Computed values

* amorphous HfO2 with 6.7 OH per nm², reaction HfCl4 → HfCl3* + Cl* at a full inhibitor layer of trimethoxy(propyl)silane (bound by Si(nPr)(OMe)3 + H* → SiC5H13O2* + CH4O; 2.5 per nm²), 1.19 nm² cell, gas at 10 Pa: transition-state theory on rev-vdW-DF2//r2SCAN+rVV10 (remark: not checked against measurements; from a constrained structure, not a true saddle; in the adsorbed product the ligand only bridges to the surface; one patch of a glass that a learned potential made; the top may be a constrained point on the way into the layer; with estimated vibrations) common logarithm of the rate coefficient for the reverse process (per second) at 250 °C 5.6
* bare Ru(0001), reaction Ru(tmm)(CO)3 → C7H5O3Ru* + H* (by C-H scission; Ru(tmm)(CO)3 = tricarbonyl(trimethylenemethane)ruthenium) at a full inhibitor layer of methanethiol (bound by MeSH → CH3S* + ½ H2; 6.3 per nm²), less one molecule per cell,, 1.57 nm² cell, gas at 10 Pa: transition-state theory on optB88-vdW//r2SCAN+rVV10 (remark: not checked against measurements; an unconfirmed saddle; other bonds change too; the inhibitors move aside, over an unknown barrier; with estimated vibrations) common logarithm of the rate coefficient for the reverse process (per second) at 250 °C 6.9